Calculated properties

| compound | space group | system | theory | result |
|---|---|---|---|---|
| double perovskite YbSr$_{2}$SbO$_{6}$ | - | recoil-free γ-ray resonance absorption by antimony-121 | r2SCAN meta-GGA | isomer shift at Sb nuclei (InSb standard) 8.39 mm/s; Sb quadrupole coupling constant 0.33 mm/s; main component V$_{zz}$ of the EFG tensor at Sb 0.76 ×10²¹ V/m²; asymmetry parameter of the electric field gradient at Sb 0.98 |
| Sr$_{2}$GeSbAs | P2$_{1}$/m, No. 11 | recoil-free γ-ray resonance absorption by antimony-121 | r2SCAN+rVV10 | isomer shift at Sb nuclei (InSb standard) -0.06 mm/s; Sb quadrupole coupling constant 11.47 mm/s; main component V$_{zz}$ of the EFG tensor at Sb -26.2 ×10²¹ V/m²; asymmetry parameter of the electric field gradient at Sb 0.78 |
| PtSrSb | P6$_{3}$/mmc, No. 194 | recoil-free γ-ray resonance absorption by antimony-121 | r2SCAN+rVV10 | isomer shift at Sb nuclei (InSb standard) 1.70 mm/s; Sb quadrupole coupling constant 3.14 mm/s; main component V$_{zz}$ of the EFG tensor at Sb -7.16 ×10²¹ V/m²; asymmetry parameter of the electric field gradient at Sb 0.00 |
| BiZr$_{4}$SbP$_{2}$ | P$\bar{6}$m2, No. 187 | recoil-free γ-ray resonance absorption by antimony-121 | r2SCAN meta-GGA | isomer shift at Sb nuclei (InSb standard) 1.30 mm/s; Sb quadrupole coupling constant 2.27 mm/s; main component V$_{zz}$ of the EFG tensor at Sb -5.17 ×10²¹ V/m²; asymmetry parameter of the electric field gradient at Sb 0.00 |
| Sb$_{2}$TeS$_{5}$ | Cmcm, No. 63 | recoil-free γ-ray resonance absorption by antimony-121 | r2SCAN+rVV10 | isomer shift at Sb nuclei (InSb standard) -6.42 mm/s; Sb quadrupole coupling constant 8.26 mm/s; main component V$_{zz}$ of the EFG tensor at Sb -18.8 ×10²¹ V/m²; asymmetry parameter of the electric field gradient at Sb 0.41 |
| SnCoLa$_{4}$Sb | Cmcm, No. 63 | recoil-free γ-ray resonance absorption by antimony-121 | r2SCAN meta-GGA | isomer shift at Sb nuclei (InSb standard) 1.30 mm/s; Sb quadrupole coupling constant 1.51 mm/s; main component V$_{zz}$ of the EFG tensor at Sb -3.43 ×10²¹ V/m²; asymmetry parameter of the electric field gradient at Sb 0.25 |
| RbSb(SO4)F2 | Pna21 | 121Sb Mössbauer spectrum | r2SCAN meta-GGA | isomer shift at Sb nuclei (InSb standard) -6.63 mm/s; Sb quadrupole coupling constant 16.29 mm/s; main component V$_{zz}$ of the EFG tensor at Sb -37.2 ×10²¹ V/m²; asymmetry parameter of the electric field gradient at Sb 0.21 |
| orthorhombic BiSbSe$_{3}$ | Pnma, No. 62 | recoil-free γ-ray resonance absorption by antimony-121 | r2SCAN+rVV10 | isomer shift at Sb nuclei (InSb standard) -6.00 mm/s; Sb quadrupole coupling constant 7.76 mm/s; main component V$_{zz}$ of the EFG tensor at Sb -17.7 ×10²¹ V/m²; asymmetry parameter of the electric field gradient at Sb 0.01 |
| PdAgSbSe$_{3}$ | P2$_{1}$2$_{1}$2$_{1}$, No. 19 | recoil-free γ-ray resonance absorption by antimony-121 | r2SCAN+rVV10 | isomer shift at Sb nuclei (InSb standard) -5.12 mm/s; Sb quadrupole coupling constant 7.56 mm/s; main component V$_{zz}$ of the EFG tensor at Sb -17.2 ×10²¹ V/m²; asymmetry parameter of the electric field gradient at Sb 0.50 |
| Pt$_{2}$Ni$_{9}$Sb | P4/mmm, No. 123 | recoil-free γ-ray resonance absorption by antimony-121 | r2SCAN meta-GGA | isomer shift at Sb nuclei (InSb standard) 3.22 mm/s; Sb quadrupole coupling constant 0.05 mm/s |
| Rh$_{3}$LaSb | Imma, No. 74 | recoil-free γ-ray resonance absorption by antimony-121 | r2SCAN meta-GGA | isomer shift at Sb nuclei (InSb standard) 2.08 mm/s; Sb quadrupole coupling constant -7.38 mm/s; main component V$_{zz}$ of the EFG tensor at Sb 16.8 ×10²¹ V/m²; asymmetry parameter of the electric field gradient at Sb 0.06 |
| Mg$_{4}$RbSb$_{2}$As | P4/mmm, No. 123 | recoil-free γ-ray resonance absorption by antimony-121 | r2SCAN+rVV10 | isomer shift at Sb nuclei (InSb standard) 0.64 mm/s; Sb quadrupole coupling constant -1.65 mm/s; main component V$_{zz}$ of the EFG tensor at Sb 3.75 ×10²¹ V/m²; asymmetry parameter of the electric field gradient at Sb 0.00 |
| Pd8Bi2Sb | Immm | 121Sb Mössbauer spectrum | r2SCAN meta-GGA | isomer shift at Sb nuclei (InSb standard) 1.43 mm/s; Sb quadrupole coupling constant 2.34 mm/s; main component V$_{zz}$ of the EFG tensor at Sb -5.34 ×10²¹ V/m²; asymmetry parameter of the electric field gradient at Sb 0.48 |
| PtZr$_{6}$Sb$_{2}$ | P$\bar{6}$2m, No. 189 | recoil-free γ-ray resonance absorption by antimony-121 | r2SCAN meta-GGA | isomer shift at Sb nuclei (InSb standard) 2.15 mm/s; Sb quadrupole coupling constant -0.81 mm/s; main component V$_{zz}$ of the EFG tensor at Sb 1.85 ×10²¹ V/m²; asymmetry parameter of the electric field gradient at Sb 0.00 |
| CaCu2Sb2 | I4/mmm | 121Sb Mössbauer spectrum | r2SCAN meta-GGA | isomer shift at Sb nuclei (InSb standard) 0.53 mm/s; Sb quadrupole coupling constant -10.20 mm/s; main component V$_{zz}$ of the EFG tensor at Sb 23.3 ×10²¹ V/m²; asymmetry parameter of the electric field gradient at Sb 0.00 |
| Cu2MgSbSe4 | I-42m | 121Sb Mössbauer spectrum | r2SCAN+rVV10 | isomer shift at Sb nuclei (InSb standard) -5.38 mm/s; Sb quadrupole coupling constant -1.11 mm/s; main component V$_{zz}$ of the EFG tensor at Sb 2.53 ×10²¹ V/m²; asymmetry parameter of the electric field gradient at Sb 0.00 |
| NiSbO$_{2}$Cl | P2$_{1}$/m, No. 11 | recoil-free γ-ray resonance absorption by antimony-121 | r2SCAN+rVV10 | isomer shift at Sb nuclei (InSb standard) -5.72 mm/s; Sb quadrupole coupling constant 13.86 mm/s; main component V$_{zz}$ of the EFG tensor at Sb -31.6 ×10²¹ V/m²; asymmetry parameter of the electric field gradient at Sb 0.31 |
| GaCaSb | Cmcm, No. 63 | recoil-free γ-ray resonance absorption by antimony-121 | r2SCAN+rVV10 | isomer shift at Sb nuclei (InSb standard) 1.17 mm/s; Sb quadrupole coupling constant 8.51 mm/s; main component V$_{zz}$ of the EFG tensor at Sb -19.4 ×10²¹ V/m²; asymmetry parameter of the electric field gradient at Sb 0.30 |
| NiZrSb | F$\bar{4}$3m, No. 216 | recoil-free γ-ray resonance absorption by antimony-121 | r2SCAN meta-GGA | isomer shift at Sb nuclei (InSb standard) 2.79 mm/s; Sb quadrupole coupling constant 0.00 mm/s |
| Ac$_{2}$Tl$_{3}$SbTe$_{6}$ | C2/m, No. 12 | recoil-free γ-ray resonance absorption by antimony-121 | r2SCAN+rVV10 | isomer shift at Sb nuclei (InSb standard) -6.80 mm/s; Sb quadrupole coupling constant 1.89 mm/s; main component V$_{zz}$ of the EFG tensor at Sb -4.32 ×10²¹ V/m²; asymmetry parameter of the electric field gradient at Sb 0.45 |
| ZrIn2Sb | P4mm | 121Sb Mössbauer spectrum | r2SCAN meta-GGA | isomer shift at Sb nuclei (InSb standard) -0.26 mm/s; Sb quadrupole coupling constant -9.34 mm/s; main component V$_{zz}$ of the EFG tensor at Sb 21.3 ×10²¹ V/m²; asymmetry parameter of the electric field gradient at Sb 0.00 |
| Co$_{2}$RbSbCl$_{8}$ | R$\bar{3}$, No. 148 | recoil-free γ-ray resonance absorption by antimony-121 | r2SCAN+rVV10 | isomer shift at Sb nuclei (InSb standard) -10.59 mm/s; Sb quadrupole coupling constant 0.25 mm/s; main component V$_{zz}$ of the EFG tensor at Sb -0.58 ×10²¹ V/m²; asymmetry parameter of the electric field gradient at Sb 0.00 |
| Tl$_{4}$CsSb$_{2}$ | Cmmm, No. 65 | recoil-free γ-ray resonance absorption by antimony-121 | r2SCAN+rVV10 | isomer shift at Sb nuclei (InSb standard) -1.45 mm/s; Sb quadrupole coupling constant -10.70 mm/s; main component V$_{zz}$ of the EFG tensor at Sb 24.4 ×10²¹ V/m²; asymmetry parameter of the electric field gradient at Sb 0.17 |
| Pd$_{6}$Ba$_{2}$BSb | R$\bar{3}$m, No. 166 | recoil-free γ-ray resonance absorption by antimony-121 | r2SCAN meta-GGA | isomer shift at Sb nuclei (InSb standard) 2.21 mm/s; Sb quadrupole coupling constant 0.09 mm/s; main component V$_{zz}$ of the EFG tensor at Sb -0.20 ×10²¹ V/m²; asymmetry parameter of the electric field gradient at Sb 0.00 |